DFT results

Formula	Symmetry	System	Theory	Remark	Ratio of the diffusion coefficient of deuterium to that of hydrogen at 100 °C	Ratio of the diffusion coefficient of deuterium to that of hydrogen at 400 °C	Ratio of the diffusion coefficient of deuterium to that of hydrogen at 800 °C
nickel monoaluminide	Pm3̄m	diffusion of interstitial H, over-barrier hopping only	r2SCAN + harmonic transition-state theory	not checked against measurements	0.89	0.78	0.74
titanium	P6₃/mmc	diffusion of interstitial H, over-barrier hopping only, direction not stated	r2SCAN + harmonic transition-state theory	this method missed its lab check on activation energies	1.06	0.83	0.75
ZrSi2	Cmcm	H migration by the interstitial mechanism, no tunneling, direction unspecified	r2SCAN + harmonic transition-state theory	not checked against measurements; most of the impurity would be trapped at vacancies, so a measured diffusivity would be lower	0.56	0.65	0.68
titanium(IV) carbide	Fm3̄m	diffusion of interstitial H, over-barrier hopping only	r2SCAN + harmonic transition-state theory	not checked against measurements; most of the impurity would be trapped at vacancies, so a measured diffusivity would be lower	0.16	0.39	0.55